Computed values

| Formula | Symmetry | Case | Method | Remark | Calculated bandgap energy [eV] |
|---|---|---|---|---|---|
| SrBaGe | No. 216 | on the lattice of BaSrSi | LC-ωPBE | doubtful | 4.55 |
| Co2CaSiSb | No. 42 | - | DFT (LDA) | - | 0.00 |
| In3Hg3As2PSe3 | No. 8 | +1.5% biaxial strain in the (010) plane | DFT (PBEsol) | - | 0.00 |
| ordered SrZr0.5Ti0.5O3 | No. 12 | - | DFT (LDA) | - | 2.54 |